At the DD-r²SCAN level, calcium on the aluminum site adjacent to hafnium on the aluminum site in wurtzite AlN in P63mc (lowest-energy configuration for each charge state) (remark: not checked against measurements) shows a defect relaxation volume in charge state -1 at E_F = E_VBM of 21.9 Å3, a relaxation volume in charge state -1 with the Fermi level at the conduction band minimum of 14.9 Å3, a biaxial strain coefficient of the formation energy ((001) plane, tensile strain positive) in charge state -1, Fermi energy at the valence-band maximum of -654 meV/%, a strain derivative of the defect formation energy for uniaxial stress along [100] (tensile strain positive), charge state -1, E_F at the VBM, minimum over defect orientations of -237 meV/% and a maximum strain derivative of the defect formation energy over orientations, uniaxial tension along [100], charge state -1, Fermi level at the VBM of -225 meV/%. According to PBEsol, Ta segregant at the O-terminated Ir(111)/SiO2(0001) coincidence interface (SiO2 as α-quartz) (areal solute density 1/0.83 nm⁻², commensurate 13:4 surface cells, θ = 13.9°, ε(SiO2) = -0.4%, -0.4%) (remark: the same calculation in r2SCAN missed its lab check; an idealized interface, with no sites tried inside the SiO2; the partner has distorted; may depend strongly on the coverage; the fracture surfaces are metastable; the bare oxygen-rich face may have a lower form) has a Rice-Wang embrittlement energy per solute atom, signed negative for embrittlers and positive for cohesion enhancers, solute ending up on the Ir fracture surface of 1.48 eV. According to HSE06-D3(BJ)//r²SCAN+rVV10, the etch step PF3(g) → F (on 2 Mg) + PF2 (on 2 Mg and 1 O), with the surface's Mg-O parted (PF3 breaking its P-F bond) on bare MgO(100) (1.41 nm² cell) (remark: not checked against measurements; the path starts from an adduct; the product is barely a minimum; the saddle covers only a later part of the step; the saddle covers only part of the step; the saddle may be that of another motion) has a ΔE‡_rev of 0.00 eV. At the r²SCAN ΔSCF on r²SCAN+rVV10 geometries level, an O atom (bonded to C, and to 2 La of the surface) of intact adsorbed HCOOH on bare hexagonal La2O3(0001) surface (coverage 0.83 × 10¹⁴ cm⁻²) (remark: not checked against measurements; at best metastable, as a reacted form is lower; a bond of the surface opens; a little less sure, as it converged slowly) shows an O 1s core-level shift (CLS) from the line of O bound to C in gas-phase HCOOH of -3.72 eV and an electronic relaxation part of the oxygen 1s XPS shift, referenced to O attached to C in HCOOH vapour of -2.32 eV. According to PBEsol, Ni substituting for Al at the coincidence interface of Al3Sc(111) with Ti(0001) (one solute atom per 0.87 nm², matched at 1:4 surface cells, rotated by 0°, Ti strained by -1.6% and -1.6%) (remark: the same calculation in r2SCAN missed its lab check; an idealized interface, with no sites tried inside the Ti; the conductor would break within itself first) has a Rice-Wang change in work of separation per solute atom, solute on the Al3Sc fracture surface (negative if embrittling) of 0.21 eV. At the B3LYP-D4/C-PCM level, the second reaction intermediate in the oxidation of the Si–Sn bond of a SiH2(OH)-SnH3 cluster (model of SiGeSn) by H2O2 in water (3 further explicit waters, etchant at 1 mol/L, multistep oxidation; at this point: adduct) shows a length of the Si–Sn bond to the leaving group of 2.582 Å. According to r²SCAN+rVV10, the band of the symmetric Si-Cl stretch of Cl bonded to Si (mixed with the Si-Si stretch of Si bonded to three Cl and Si; the higher in wavenumber of 2 such; one mode per cell) at the reacting site after the step SiCl4(g) → SiCl3* + Cl* (at two bonded surface atoms (bare Si and bare Si)) on (110)-oriented silicon with hydrogen surface termination outside the reaction site (1.3 nm² per periodic cell) (remark: the product may have lower forms) has a band position (harmonic approximation) of 529 1/cm and a harmonic frequency with H replaced by D of 532 1/cm. According to r²SCAN+rVV10, one Xe atom in TiSi2O6 glass (min.-energy site, 1 cell, d(center–nearest atom) = 3.02 Å in pristine glass, min. contact d(Xe···O) = 3.22 Å) (remark: not checked against measurements; a learned potential made the glass) has an E(host + dissolved gas) − E(host) − E(free gas) of -0.20 eV and a solution-energy zero-point correction ΔE_ZPE of 0.01 eV. According to r²SCAN molecular dynamics, the recoil ejection of Br from the surface of (110) surface of molybdenum, initially bare, with 3.6 bromine atoms added per square nanometer (outward normal impulse on an outermost bromine atom bound to the surface via 3 molybdenum neighbors, recoil energy 4.458 eV, one trajectory in a 0.84 nm² simulation cell at 0 K) has a maximum restoring force F_max on Br of 1.90 eV/Å, a height of the Br atom above its initial position when the force peaks of 0.70 Å, an angle between the flight direction and the surface normal as the Br comes clear of 5 °, a lateral translational energy of Br upon detachment from the surface of 0.01 eV, a kinetic energy E_k of the slab as the bromine atom comes free of the surface of 0.09 eV and a maximum atomic displacement in the slab as the Br atom clears the surface of 0.14 Å. According to RPBE on r²SCAN geometries, the recoil ejection of H from the surface of hydroxylated monoclinic HfO2(-111), with 2.3 terminal OH, 2.3 bridging OH and 2.3 H2O per nm² (momentum imparted along the outward normal to the topmost atom, H, held to the surface by 1 H-O bond, 1.31 nm² surface cell at 0 K) (remark: not checked against measurements) has a rigid dissociation energy for loss of neutral H (no atoms relaxed) of 4.88 eV. At the HSE06 on r²SCAN+rVV10 geometries level, the tetragonal (P42/nmc) phase of Hf0.5Zr0.5O2 doped with Sr on 3.12% of cation sites, with 1.56% of the O sites vacant for charge compensation (in-plane lattice fixed to the polar phase's (001) plane at +1% biaxial strain, most stable orientation of this phase, one Zr16Hf15SrO63 special quasirandom structure) (remark: not checked against measurements; the tetragonal cell is distorted, and is tetragonal only on average) shows an energy of the highest filled state with respect to the polar Pca2_1 film's, with the anions as the alignment reference of 0.01 eV and a conduction-band-minimum shift from the polar Pca21 film's value, anion-aligned of 0.39 eV. According to HSE06, Hf on Y's site next to Zr on Y's site in cubic Y2O3 in Ia-3 (charge +1, spin 1/2, on the Y site with 6 O at a mean 2.28 Å and the Y site with 6 O at a mean 2.28 Å, about C1 symmetry, nucleus: O with 1 Zr at 2.13 Å and 3 Y at 2.26 to 2.33 Å, 2.13 Å from the atom with the most spin) has a ¹⁷O hyperfine coupling (A_xx + A_yy + A_zz)/3 of -9.96 MHz, a ¹⁷O anisotropic HFCC A_aniso (A∥ = A_iso + 2A_aniso) of -5.35 MHz, a ¹⁷O C_Q of -1.42 MHz, an EFG asymmetry (V_xx − V_yy)/V_zz of 0.78, a local spin population from Voronoi analysis of 0.083 electrons and a s contribution to the site's PAW-sphere spin magnetisation of 0.001 electrons. At the ωB97X-D3(BJ) level, gaseous Mo((CH3)3CNH)((CH3)3CN)(SiH3)Cl2 shows a μ_tot of 6.04 D. According to DD-RSH-CAM, tin on the tellurium site in Mg3CdTe4 in P-43m (atomically ordered alloy) (remark: spin-orbit coupling matters here, and is left out) has a transition level ε(1-/2-) measured from the VBM of 2.75 eV and a transition level ε(1-/2-) measured down from the CBM of 0.60 eV. According to rev-vdW-DF2//r²SCAN+rVV10, the reaction AsH2C(CH3)3(g) → AsHC(CH3)3* + H* (dissociative adsorption) at the two atoms of one dimer (bare As and bare As) on clean AlAs(001)-c(4×4)β (the dimer is the middle one of its block, 1.28 nm² cell) (remark: not checked against measurements) has an adsorption energy prior to reaction, negative for binding of -0.46 eV and a reaction energy at the most stable site found, from separated reactants to product of -0.60 eV. At the r²SCAN level, a Ga atom (bonded to 5 O; 3.92 Å from the defect) at an O vacancy holding two H (charge 0; as two H on metals; the missing O was bonded to 2 In and 1 Ga; nearest metals Ga at 1.9 Å, Ga at 2.7 Å, In at 2.9 Å, Ga at 3.2 Å and In at 3.3 Å) in amorphous indium gallium oxide with an atomic In:Ga ratio of 1:2 (remark: such values missed their lab check; a learned potential made the glass) shows a NQCC C_Q for Ga-71 of 15.5 MHz and an electric-field-gradient (EFG) asymmetry η of 0.43. According to HSE06, interstitial oxygen near the interface between amorphous Al2O3 and the underlying amorphous SiO2 (in amorphous Al2O3, 4.7 Å away from interface 1, relaxed coordination 2 × Al + 1 × O in charge state +1 and 3 × Al in charge state -2) (remark: one site in one model; its depth differs with its charge; this method missed its lab check) has an A_iso(17O) of the atom with the highest spin population, q = +1 of -41.5 MHz. At the PBEsol ΔSCF on HSE06 geometries level, a Si atom (bonded to 3 O at 1.60 to 1.64 Å and 1 Si at 2.42 Å; 1.2 Å from the defect's centre; 1.8 Å into the amorphous SiO2 from the interface) at an O vacancy (charge 0; 0.6 Å into the amorphous SiO2 from the interface) in a stack of Si0.75Ge0.25(110)/SiO2 heterostructure with the Si0.75Ge0.25 epitaxially strained to Si (remark: atoms' shifts narrowly missed their lab check; one small model of the interface; the frozen core made Si's shifts 12% too large in test molecules) shows an E_B(Si 2p, with defect) − E_B(Si 2p, same atom without defect) of -0.69 eV, a Si 2p ΔBE, initial-state part (with defect minus without, same atom) of 0.09 eV and a final-state (screening) contribution to the Si 2p binding energy shift relative to the same atom in the defect-free structure of -0.78 eV. At the PBEsol on r²SCAN geometries level, potassium diffusion by exchange with a vacancy in Ta2C in P-3m1 (substitutional on the Ta site, paired with a Ta vacancy, chemical potentials limited by the elemental phases or spontaneous vacancy formation, competing compounds neglected) (remark: the same calculation in r2SCAN missed its lab check; diffusion in real samples may be far faster) shows an activation energy of diffusion with equilibrium vacancies, Ta-rich of 7.75 eV and an activation energy of diffusion with equilibrium vacancies, C-rich of 6.75 eV. At the r²SCAN on HSE06 geometries level, platinum on the silicon site in 4H-SiC in P63mc (4H polytype, charge -1, spin 3/2, on the hexagonal site of Si, about C3v symmetry, nucleus: C with 3 Si at 1.84 Å and 1 Pt at 2.09 Å, 2.09 Å from the atom with the most spin) shows a local spin population from Voronoi analysis of 0.258 electrons. At the PBEsol on r²SCAN geometries level, Cl on N's site (0.9 Å into the electrode from the electrode's outer plane that the polarization points towards; nearest its centre are Cl at 0.0 Å, Ti at 2.3 Å and Ti at 2.3 Å) in a stack of TiN(111)/o-Hf0.5Zr0.5O2/TiN(111) capacitor with 5.6 excess O atoms/nm² (remark: atoms' shifts narrowly missed their lab check; one small model of the interface; the oxide has a head-to-head domain wall) shows a mean initial-state Ti 2p core-electron binding energy shift (ΔCEBE) induced by the defect on 2 atoms lying 2.3 Å from its centre, the lower in value of 2 classes at that radius of -0.51 eV, a defect-induced initial-state Ti 2p binding-energy shift for one atom 2.3 Å from the defect center (higher-valued of 2 site types at that distance) of -0.38 eV, an initial-state Ti 2p BE with the defect minus that without it, for one atom 2.4 Å from the defect center of 0.03 eV, a defect-induced Ti 2p XPS binding energy shift in the initial-state approximation, averaged over 2 atoms located 2.5 Å from the center of the defect of 0.03 eV, an initial-state O 1s BE with the defect minus that without it, for one atom 2.8 Å from the defect center of -0.10 eV and an initial-state O 1s BE with the defect minus that without it, for one atom 2.9 Å from the defect center of -0.14 eV. At the r²SCAN level, an O atom (bonded to 3 In; to 3 In and 1 Zn without the defect; 3.94 Å from the defect) at an O vacancy (charge +2; the missing O was bonded to 3 In and 1 Zn; nearest metals Zn at 2.1 Å, In at 2.4 Å, In at 2.5 Å, In at 3.0 Å and Zn at 3.7 Å) in amorphous indium zinc oxide with an atomic In:Zn ratio of 2:1 (remark: not checked against measurements; a learned potential made the glass; includes a lasting rearrangement of the glass; without the cell's charged background, about 0.2 eV higher per unit of positive charge; with the core hole its sign may differ) shows an initial-state O 1s core-level shift (CLS) from the mean O binding energy in the defect-free film of -0.17 eV and an O 1s BE shift (initial state only, same atom, defective minus pristine) of -0.40 eV. At the ωB97X-D3(BJ) level, the transition state for conversion of IrCl(CO)3 and H2O2 into Ir(OOH)(CO)3 and HCl by homogeneous vapor-phase protonolysis (reaction path with spin multiplicity 1) shows a r(H–Cl) for the bond being formed of 1.80 Å and a BO_Mayer(H–Cl) of the forming bond of 0.34. According to LC-ωPBE, a Ge dangling bond (backed by two Ge and one Si) near the interface of SiO2 on relaxed Si0.25Ge0.75(001) (0.5 Å into the Si0.25Ge0.75 from interface 2, total charge 0, reaction: Ge• + H2 → Ge-H + H) (remark: one path at one site in one model; the same calculation in HSE06 missed its lab check) has an energy of the separated products relative to the separated reactants of 1.19 eV.